First-principles data

Compound & Symmetry & Theory & Result \\
\hline
Mg2Zn3S4Se & Imm2 & rMS-RPBEl & computed minimum direct band gap 2.685 eV \\
TiNb2Si6 & C222 & r²SCAN & unit cell dimension a 4.758 Å; lattice constant b 8.271 Å; lattice parameter c 6.574 Å; density 5.164 g/cm3; average nearest-neighbor distance 2.564 Å \\
K2LuInO4 & P2/m & PBEsol & computed band gap 2.36 eV \\
chalcopyrite ZnSiAs2 & I-42d & HSE06 & average volume per atom 21.7 A^3/atom \\